ScBiO3 in Cm, #8
functional: DFT-PBE
electron effective mass m*: 0.45 m_e

Na3ScF2I4 in I4/mmm, #139
functional: DFT-r2SCAN
remark: doubtful
electron effective mass m*: 2.93 m_e

MgCr2O4 in Cmc2_1, #36, uniaxially strained by +1% along [001]
functional: vdW-DF-C09
electron effective mass m*: 2.12 m_e

Pb2SSe, sheet
functional: LAK
remark: doubtful
electron effective mass m*: 0.17 m_e